Simulation summary

| Formula | System | Functional | Remark | Classical thermal barrier for hole capture from the 1D configuration-coordinate model, starting charge state -1 [eV] |
|---|---|---|---|---|
| baddeleyite-type HfO₂ | Hg_Hf, total spin moment of 0 μB in the 0 charge state and 1 μB in the -1 charge state | DD-r2SCAN | a lower electronic state was found; the carrier changes its orbital on the way; one vibration describes it poorly; the host also self-traps holes; such barriers missed their lab check, and real ones can be far lower | 0.00 |